DFT results

| formula | space group | case | theory | result |
|---|---|---|---|---|
| trigonal Ga₂AlN₂As | P3m1 | at 4 GPa | r²SCAN+SOC | density of states within about 0.4 eV of the Fermi level 0.103 states/eV per atom |
| SrHg2Al2 | Fmmm | - | HSE | density of states within about 0.4 eV of the Fermi level 0.336 states/eV per atom; highest zone-centre vibration of the computed cell 233.3 cm⁻¹ |
| CdSi | Cmcm | - | BLYP | density of states within about 0.4 eV of the Fermi level 0.340 states/eV per atom |
| Sr2Mg4Pt2SnPb | Amm2 | - | HSE03 | density of states within about 0.4 eV of the Fermi level 0.461 states/eV per atom; energy of mixing from SrMg2PtSn and SrMg2PtPb in the I4mm structure 1.161 meV/atom |